DFT results

iron(III) arsenate [P1̄], paired As-on-Fe and Fe-on-As antisites, charge: 0 / r²SCAN+U / energy to exchange two nearby atoms 2.84 eV
příbramite (copper antimony diselenide), paired Cu-on-Sb and Sb-on-Cu antisites, charge: 0 / r²SCAN+rVV10 / energy to exchange two nearby atoms 1.80 eV
inverse perovskite Ca₃SnO, paired Ca-on-Sn and Sn-on-Ca antisites, charge: 0 / r2SCAN (remark: ends as another defect, in which an exchanged atom lies far from the site that it was given) / energy to exchange two nearby atoms 7.28 eV
Ir₂Al₉ [P2₁/c], paired Al-on-Ir and Ir-on-Al antisites, charge: 0 / r2SCAN / energy to exchange two nearby atoms 2.47 eV